Simulation summary

[r2SCAN] BaAl4O7 (C2/c, #15): highest polar LO phonon frequency = 1019 cm^-1
[r2SCAN] W (Pm-3n, #223): ħω_max = 31 meV
[r2SCAN+U] LaNiF5 (C2/c, #15): vibrational free energy at 50 K = 44 meV per atom, vibrational free energy at 100 K = 41 meV per atom, vibrational free energy at 200 K = 26 meV per atom, vibrational free energy at 298 K = 1 meV per atom, vibrational free energy at 600 K = -114 meV per atom, vibrational free energy at 1000 K = -325 meV per atom
[r2SCAN] BaSrMgSi2O7 (P21, #4): Kurtz–Perry effective second-harmonic generation coefficient d_KP = 0.20 pm/V, max. d_SHG (all polarizations parallel) = 0.26 pm/V, nonlinear optical Miller delta δ_M = 0.035 pm/V
[r2SCAN] HgBeS2 (I-42d, #122): atomic volume = 19.2 Å³ per atom
[r2SCAN+rVV10 and r2SCAN] HfZrS6 (Pm, #6): wavenumber of the most intense infrared band = 245 cm^-1, intensity of the strongest infrared line = 677 km/mol, total infrared intensity = 1848 km/mol, highest polar LO phonon frequency = 537 cm^-1
[r2SCAN] Ba2Zr7O16 (R-3, #148): average linear thermal expansion coefficient at 100 K = 3.3 ppm/K, average linear thermal expansion coefficient at 200 K = 6.1 ppm/K, average linear thermal expansion coefficient at 300 K = 7.5 ppm/K, average linear thermal expansion coefficient at 400 K = 8.1 ppm/K, average linear thermal expansion coefficient at 500 K = 8.5 ppm/K, average linear thermal expansion coefficient at 700 K = 8.8 ppm/K
[r2SCAN+rVV10 and HSE06] Gd(NO3)(OH)2 (P21, #4) (remark: signs depend on the cell's orientation): piezo constant e34 = 0.17 C/m2, piezo constant e36 = -0.06 C/m2